DFT results

a-InGaZnO4, In atom (bonded to 6 O; 3.30 Å from the defect) at an O vacancy holding two H (charge 0; as two H on metals; the missing O was bonded to 2 In and 1 Zn; nearest metals In at 2.0 Å, In at 2.4 Å, Zn at 3.2 Å, Ga at 3.3 Å and Ga at 3.6 Å) by r²SCAN (remark: not checked against measurements; a learned potential made the glass; with the core hole its sign may differ) => ΔEB(In 1s, initial state) with respect to the pristine-film In average -0.17 eV, initial-state In 1s core-level shift (CLS) from the same atom's binding energy in the pristine structure -0.11 eV
amorphous SiO2 surface at a coverage of 4.1 F atoms per nm², N atom (bonded to H and 2 C; donating an H bond to F) of intact adsorbed imidazole, coverage 0.69 per nm² by r²SCAN+rVV10 (remark: one small patch, and a learned potential made the glass; the surface is metastable, as it has a lower form) => d(N–H) 1.01 angstrom, shortest N-C bond distance 1.33 angstrom, d_max(N–C) 1.37 angstrom, H-to-acceptor separation in the H bond donated to fluorine 2.02 angstrom, Δz above the uppermost heavy atom of the adsorbate-free surface -1.2 angstrom
(11-20) facet of α-AlF3, reaction Al(CO)* + 3 F* → Al vacancy + AlF3(CO)(g) at a top Al atom (originally bonded to 5 F), 1.39 nm² cell by RPBE//r²SCAN+rVV10 (remark: not checked against measurements) => energy cost of releasing the etch product from the surface into the gas phase 2.12 eV
AlN(0001) with 75% of the surface Al atoms bearing NH2 and 25% bearing NH3, reaction N-H* + MoO2Cl2 → N-MoOCl2(OH)*, 1.00 nm² cell, gas at 10 Pa by transition-state theory on optB88-vdW//r²SCAN+rVV10 (remark: r2SCAN+rVV10 missed its lab check on sticking probabilities; a higher saddle may lie on the way; includes a surface proton's move; other bonds change too; the polar slab has an unscreened field; the product can fall back, so it assumes a further step that takes 1 s; with estimated vibrations) => log10 of the net turnover frequency in s⁻¹ at 150 °C, neglecting competing reactions -3.8, log10 of the net turnover frequency in s⁻¹ at 250 °C, neglecting competing reactions -5.9, log10 of the net turnover frequency in s⁻¹ at 350 °C, neglecting competing reactions -7.4, log10 of the net turnover frequency in s⁻¹ at 450 °C, neglecting competing reactions -8.4
clean Ru(0001) surface, reaction HfI4 → HfI3* + I* at a full inhibitor layer of trimethoxy(propyl)silane (bound by Si(nPr)(OMe)3 → SiC6H15O3* + ½ H2; 1.9 per nm²), less one molecule per cell,, 1.57 nm² cell by r²SCAN+rVV10 (remark: an unconfirmed saddle) => Hf–I distance between the reacting atoms in the transition state 3.26 angstrom, I–Ru distance between the reacting atoms in the transition state 2.92 angstrom
In-Ga-Zn oxide (amorphous, 1:4:1 metal atomic ratio), Ga atom (bonded to 5 O; 2.83 Å from the defect) at an O vacancy holding one H (charge +1; as H on metal; the missing O was bonded to 3 Ga; nearest metals Ga at 1.8 Å, Ga at 2.3 Å, Ga at 2.8 Å, Ga at 3.0 Å and Ga at 3.1 Å) by r²SCAN (remark: such values missed their lab check; a learned potential made the glass) => ⁷¹Ga NMR quadrupolar coupling parameter C_Q -15.1 MHz, quadrupolar asymmetry 0.54
aqueous-phase C8H4O4²⁻, singlet; ligand, in any protonation state: phthalate by B3LYP-D4/C-PCM with no outer waters => zero-point energy correction 273.7 kJ mol⁻¹
baddeleyite-type hafnium oxide, Mg_Hf center, net spin 2 μB at charge +2 and 1 μB at charge +1 by HISS (remark: the same atoms are lower as another defect; such values missed their lab check) => vertical emission energy for radiative electron capture at charge state +2 4.46 eV
CoSi2(111) (bare, Si-Co-Si termination), F atom (in FS; bonded to S) of reacted SF4 (split into FS (on Co and Si) and 3 × F (on Si)), coverage 0.91 per nm² by r²SCAN on r²SCAN+rVV10 geometries (remark: other products may be lower) => ground-state Bader charge of F -0.65 e, F Bader charge (core-hole state, incl. hole charge) -0.01 e, number of electrons gained by the adsorbate on core-hole formation from Bader analysis, which overestimates the charge transfer 0.82
β-gallium oxide (space group C2/m), As_O center, on the 4i site with 3 Ga neighbours at a mean 1.87 Å, in the growth that favours it most, with chemical potentials relative to the elements of 0 eV for As and -2.88 eV for O by r²SCAN with HSE06 band edges (remark: an unsure finite-size correction; not checked against measurements) => charge-state +5 formation energy (EF at the VB maximum) -7.36 eV, charge-state +3 formation energy (EF at the VB maximum) -3.03 eV
TiN(111), with a full layer of NH in the places of the next N, reaction N-H* + SiMe3(NMe2) → N-SiMe3* + HNMe2 (first ligand exchange), 0.93 nm² cell by RPBE//r²SCAN+rVV10 (remark: not checked against measurements) => adsorption energy before reaction (negative if bound) 0.38 eV, energy of reaction between isolated reactants and isolated products 1.37 eV, reaction energy for the lowest-energy site found, between separated reactants and separated products 0.48 eV, energy of reaction from isolated reactants to adsorbed products, before any product desorbs 1.63 eV, E_des (product) -0.26 eV
In-Ga-Zn oxide (amorphous, 2:3:1 metal atomic ratio), O atom (bonded to 3 Ga; 2.77 Å from the defect) at an O vacancy holding one H (charge +1; as H on metal; the missing O was bonded to 1 In and 2 Ga; nearest metals Ga at 1.7 Å, In at 2.0 Å, Ga at 2.8 Å, Ga at 2.9 Å and Ga at 3.3 Å) by HSE06 on r²SCAN geometries (remark: such values missed their lab check; a learned potential made the glass) => electric quadrupole coupling constant C_Q of the O-17 nucleus 5.41 MHz
reaction 3 [MoF5]2(g) → Mo(s) + 5 MoF6(g) by r²SCAN+rVV10//rev-vdW-DF2 (remark: this method missed its lab check, putting depositions too far uphill) => electronic contribution to the reaction energy 1.46 eV, free energy change of the reaction at 200 °C, 1 bar of each gas 0.62 eV, free energy change of the reaction at 300 °C, 1 bar of each gas 0.47 eV, free energy change of the reaction at 400 °C, 1 bar of each gas 0.33 eV
C6H6/Ir(111) by detailed balance with unit sticking on r²SCAN+rVV10//rev-vdW-DF2 (remark: the same calculation in rev-vdW-DF2 missed its lab check on binding energies) => log10 k_des(200 °C) in s⁻¹ -10.8, log10 k_des(300 °C) in s⁻¹ -5.8, log10 k_des(400 °C) in s⁻¹ -2.3
bare C54 TiSi2(001) surface, MoCl5 adsorbed on a full inhibitor layer of pyridine (bound by pyridine → C5H4N* + H*; 3.8 per nm²), 1.57 nm² cell, gas at 10 Pa by transition-state theory on optB88-vdW//r²SCAN+rVV10 (remark: not checked against measurements; the slab has a lower form; with estimated vibrations) => log10(equilibrium coverage) of the molecularly adsorbed species at 400 °C, as a fraction of sites and with reactions neglected 0.0
unsupported monoclinic θ-Al2O3(001) film (C2/m, 6 cation layers), indexed on a 11.8 × 2.9 × 5.6 Å cell, 2×1 cell, with 1 × (O replaced by 2 Cl) on each face per 34 Å² cell by r²SCAN+rVV10 (remark: not checked against measurements) => mean d(M–O_4c) at the surface 1.92 angstrom, mean Bader charge of 4-coordinate oxygen at the surface -1.68 e
Al on Zr's site in a stack of orthorhombic Hf0.5Zr0.5O2 between W(001) electrodes with 6.0 more O per nm², 8.1 Å from the electrode's outer plane at interface 1, in the orthorhombic Hf0.5Zr0.5O2, at a site bonded to 7 O, 7.5×10¹³ per cm² by r²SCAN (remark: one site in one model) => defect charge state with EF aligned to the electrode Fermi level -1 e, Bader electrons gained by the electrode from the defect -0.36, Bader charge of the Al atom 2.60 e, distance from the Al atom to its nearest bonded neighbour, O 1.91 angstrom
TaC (space group Fm-3m), B trapped at a vacancy of Ta by PBEsol on rescaled r²SCAN geometries (remark: not checked against measurements) => log10 of the vacancy concentration per host atom required to trap 50% of the B at 100 °C -46.3, log10 of the vacancy concentration per host atom required to trap 50% of the B at 400 °C -25.9, log10 of the vacancy concentration per host atom required to trap 50% of the B at 800 °C -16.4
β-Si3N4(0001) terminated with 6.0 NH2 and 6.0 NH groups per nm², reaction N-SiH2(NEt2)* + N → N-SiH(NEt2)* + NH (hydrogen abstraction by a radical; following N-H* + SiH2(NEt2)2 → N-SiH2(NEt2)* + HNEt2; the grafted Si is bonded to one NH of the surface), 1.50 nm² cell by HSE06-D3(BJ)//r²SCAN+rVV10 (remark: not checked against measurements; no other adsorption site was searched) => reactant adsorption energy (negative if bound) -0.07 eV
Si0.5Ge0.5(100)-(2×1) precovered with 1 ML Cl (one per dimer atom), after adsorptive uptake of 13.1 O/nm², 1.23 nm² cell by r²SCAN+rVV10 (remark: a rebuilt layer, which a real surface needn't reach; one random arrangement of the alloy) => mean Bader charge on the unmodified surface, lifted Ge bonded to 1 added O 0.44 e, mean Bader charge after the modification, lifted surface Ge bonded to 1 O of the added atoms 1.26 e
AB-type thermal ALD of Rh on Rh(111) (A = [RhCl(CO)2]2, B = Zn(C2H5)2), doses: 10 Pa for 2 s then 100 Pa for 10 s, with 5 s purges by a mean-field microkinetic model on rev-vdW-DF2 (worse than guessing on published processes) (remark: this model missed its lab check; the model has no sink for the precursor's carbon, so any that stays limits growth; saturation is unsure, as dense layers rebuild the surface; by-products leave only because the model's crowding weakens their binding; unlimited, CVD-like growth from an endless supply of gas, with solid C favoured) => net Rh gain per ALD cycle at a substrate temperature of 300 °C 37 atoms/nm², net Rh gain per ALD cycle at a substrate temperature of 400 °C 160 atoms/nm²
isolated Ru atom on a suspended pristine 1T-PtSe2 monolayer by rev-vdW-DF2 on r²SCAN+rVV10 geometries (remark: the same calculation in r2SCAN+rVV10 missed its lab check; may not be converged) => E_sheet + E_free atom − E_sheet+atom at the most stable site 4.54 eV, penetration transition-state energy vs. free atom -3.12 eV
OH/H-terminated Si(100)-(2×1) (one of each per dimer, all OH on the same side of the dimer row), C atom (bonded to 3 H and Al; one of 2 alike) of intact adsorbed AlMe2(OiPr), coverage 0.85 per nm² by r²SCAN ΔSCF on r²SCAN+rVV10 geometries (remark: not checked against measurements) => C 1s core-level shift (CLS) referenced to C coordinated by 3 H and Al in the free Al(CH3)2(OiPr) molecule -2.38 eV, initial-state part of the C 1s shift (relative to C bonded to 3 H and Al in gaseous AlMe2(OiPr)) -0.78 eV, final-state (screening) part of the C 1s shift (relative to C bonded to 3 H and Al in gaseous AlMe2(OiPr)) -1.60 eV
2H-stacked MoS2 (P63/mmc) in which phosphorus substitutes for 2.08% of the sulfur atoms (impurity density 7.7×10²⁰ cm⁻³), bulk layered crystal, periodic array of neutral dopants, at the undoped r2SCAN+rVV10 lattice, no spin-orbit coupling by HSE06 on r²SCAN+rVV10 geometries (remark: this method missed its lab check) => theoretical shift in band-gap energy when the undoped host is given as many holes, balanced by a uniform negative background charge -0.056 eV, m*h,opt of the undoped host at matched carrier density with jellium compensation 0.774 m₀, unscreened ħω_p (undoped host, same hole concentration in jellium) 1.17 eV
the reaction Ni(iPr-amd)* → Ni(CH3CH(CH2)NC(CH3)NCH(CH3)CH3)* + H* on Al/Ni-terminated NiAl(110), iPr-amd: N,N'-diisopropylacetamidinate by r²SCAN+rVV10//rev-vdW-DF2 (remark: the same calculation in rev-vdW-DF2 missed its lab check; the barrier may be too low, as DFT didn't follow the whole path) => activation energy from the adsorbed reactant 0.74 eV
hydroxylated monoclinic ZrO2(-111) with 4.5 bridging OH nm⁻², reaction O-H* + HfCl4 → O-HfCl3* + HCl at a full inhibitor layer of butylphosphonic acid (bound by BuPO3H2 + OH* → PC4H10O3* + H2O; 4.5 per nm²), 1.33 nm² cell, gas at 10 Pa by transition-state theory on r²SCAN+rVV10 (remark: not checked against measurements; from a constrained structure, not a true saddle; the final products' energy is unknown; the reference layer relaxed to a lower form; with estimated vibrations) => log10 of the net turnover frequency in s⁻¹ at 150 °C, neglecting competing reactions -43.9, log10 of the net turnover frequency in s⁻¹ at 250 °C, neglecting competing reactions -33.6, log10 of the net turnover frequency in s⁻¹ at 350 °C, neglecting competing reactions -28.2
wurtzite Al0.67Sc0.33N alloyed with Ga at 16.7% of the cation sites, (0001) film at -2% biaxial strain, one quasi-random Al24Sc16Ga8N48 cell by PBEsol (remark: the same calculation in HSE06 missed its lab check) => theoretical bandgap (counting any defect levels) 3.47 eV
wurtzite GaN co-doped with Mg (6.25% of cation sites) and W (2.08% of cation sites), stress-free, one quasi-random Ga44Mg3WN48 cell by PBEsol (remark: not checked against measurements) => longitudinal acoustic velocity along c (open circuit) 7.63 km s⁻¹
aluminum adatom on a free-standing trigonal-prismatic (2H) MoS2 monolayer by r²SCAN+rVV10 (remark: depends on the cell's size; a carrier spreads over the cell; not checked against measurements) => neutral defect formation energy referenced to fcc Al 2.07 eV
carbon (C) (space group Fd-3m), C recoil, bonded to 4 C, 184-atom cell at 0 K, kicked along [-1 -0.52 -0.09], 43° from pointing at a bonded neighbour, on a line that passes 0.8 Å from the C atom 2.4 Å ahead, one trajectory after a recoil of 39.1 eV by r²SCAN molecular dynamics => PE at 271.33 fs, referenced to the perfect lattice 17.65 eV
CsCl-type OsAl(110) with a flat, clean surface, primitive surface cell by r²SCAN (remark: the bare face reconstructs in a wider cell) => surface interlayer relaxation Δd12/d0 (negative for contraction) 0.1 %